Computed values

trigonal HfNi3Sn2 (P-3m1, trigonal) by GGA-PBE -> magnetization M 0.0 μB per atom
rhombohedral GaO(OH) (R3m, rhombohedral) by r²SCAN -> magnetization M 0.0 μB per atom